Simulation summary

| Compound | Symmetry | Case | Method | Result |
|---|---|---|---|---|
| trigonal Pb2BrI3 | P3m1, #156 | - | r²SCAN+D3(BJ) | calculated band gap 2.57 eV |
| trigonal Bi2SbS3 | P-3m1, #164 | at 2 GPa | DFT-LDA | lattice constant a 4.372 Å; lattice constant c 8.097 Å; density 7.879 g/cm³; mean distance to the nearest neighbour 2.853 Å; shortest distance from Sb to its first shell of neighbours 2.836 Å; longest distance from Sb to its first shell of neighbours 2.836 Å |